DFT results

Calculations on NbRbI2Cl4 (P-1, No. 2) with r²SCAN (remark: doubtful: the cell and its end members may not have kept one structure) yield an excess enthalpy over a mechanical mixture of R-3 RbNbCl6 and R-3 RbNbI6 of 11.58 meV/atom.
Calculations on K2TeSe3(001) (P21/c, No. 14) (18.8 Å thick) with HSE yield a valence band maximum below the vacuum level of 5.8 eV.